Simulation summary

Task: estimate the HSE06 on r2SCAN geometries result for an In atom (bonded to 6 O at 2.17 to 2.33 Å) in amorphous In-Zn-O with In:Zn = 2:1 (no defects, quench #4) (remark: such values missed their lab check, which had only other elements; a learned potential made the glass).
Answer: indium-115 quadrupolar coupling C_Q -158 MHz

Task: estimate the HSE06 on r2SCAN geometries result for an In atom (bonded to 5 O at 2.10 to 2.20 Å) in amorphous-phase In2O3 (no defects, quench #7) (remark: such values missed their lab check, which had only other elements; a learned potential made the glass).
Answer: indium-115 quadrupolar coupling C_Q 164 MHz